Al4AuSrGe2 (R-3m), (10-11) surface plane, terminated by a half-occupied layer of Sr, with Al beneath by r2SCAN -> vacuum work function 3.4 eV
Co4LaB (P6/mmm), (10-10) surface plane, terminated by a half-occupied layer of La2Co2, with CoB beneath by r2SCAN -> vacuum work function 2.6 eV
FeMn3Si4 (R3), (10-11) surface plane, MnSi-terminated, with MnSi and Fe beneath by r2SCAN -> vacuum work function 4.3 eV
Zn3Ni2Sc3 (P-62m), (11-21) surface plane, Sc-terminated, with 2 Zn beneath by r2SCAN -> vacuum work function 3.4 eV
NdNiC2 (Amm2), (100) surface, ending in Nd over NiC2 by r2SCAN -> vacuum work function 3.5 eV
cubic SrMoO3 (Pm-3m), (310) surface, ending in half a plane of O over MoO (out of SrMoO) and 2 O by r2SCAN -> vacuum work function 3.6 eV
triiron nitride (C2221), (001) surface plane, N-terminated, with 3 Fe beneath by r2SCAN -> vacuum work function 5.5 eV
Ta4ScB6 (Cmmm), (021) surface plane, Ta-terminated, with B beneath by r2SCAN -> vacuum work function 4.2 eV
Sr5Ge3 (I4/mcm), (112) surface plane, Sr-terminated, with 2 Sr beneath by r2SCAN -> vacuum work function 2.4 eV
Ti2GaN (P63/mmc), (10-11) surface, ending in Ga over Ti by r2SCAN -> vacuum work function 3.9 eV
Fe15Ge (Cmmm), (001) surface, ending in 4 Fe over 4 Fe and 4 Fe by r2SCAN -> vacuum work function 4.9 eV
Al5GaCo6 (Cmmm), (021) surface plane, terminated by a half-occupied layer of Ga, with Co beneath by r2SCAN -> vacuum work function 4.5 eV
trimanganese silicide (Pmmn), (010) surface plane, terminated by a half-occupied layer of MnSi, with 2 Mn beneath by r2SCAN -> vacuum work function 4.3 eV
CePt4In (F-43m), (111) surface, ending in half a plane of Ce over Pt by r2SCAN -> vacuum work function 4.0 eV
Nb2Zr2C3 (C2/m), (001) surface plane, Nb-terminated, with C beneath by r2SCAN -> vacuum work function 3.6 eV
Ag3SeF8 (C222), (001) surface plane, AgF2-terminated, with Ag beneath by r2SCAN -> vacuum work function 6.4 eV